Computed values

At the r2SCAN+rVV10 level, a single SnSe sheet adopting the SnS crystal structure (in a form with the cell's two metals shifted opposite ways, on the polar form's lattice) (remark: not checked against measurements) shows a total-energy difference E − E(polar) of 62.70 meV per 4-atom cell.
According to DFT (LDA), a single GeSe sheet adopting the SnS crystal structure (at +4% strain along the zigzag axis with the other axis held, in a form with the polar displacement turned along the zigzag axis, on the polar form's lattice) (remark: not checked against measurements) has a total-energy difference E − E(polar) of -11.86 meV per 4-atom cell.
At the DFT (LDA) level, a single GeS sheet adopting the SnS crystal structure (at -2% strain along the armchair axis with the other axis held, in a form with the polar displacement turned along the zigzag axis, on the polar form's lattice) (remark: not checked against measurements) shows a total-energy difference E − E(polar) of 39.83 meV per 4-atom cell.
At the DFT (r2SCAN) level, an SnS-type monolayer of SnS (at -2% strain along the zigzag axis with the other axis held, in a form with the cell's two metals shifted opposite ways, on the polar form's lattice) (remark: not checked against measurements) shows a total-energy difference E − E(polar) of 98.10 meV per 4-atom cell.
According to DFT (r2SCAN), a single SnTe sheet adopting the SnS crystal structure (at +4% biaxial strain, in a form with the polar displacement turned along the zigzag axis, on the polar form's lattice) (remark: not checked against measurements) has a total-energy difference E − E(polar) of 70.70 meV per 4-atom cell.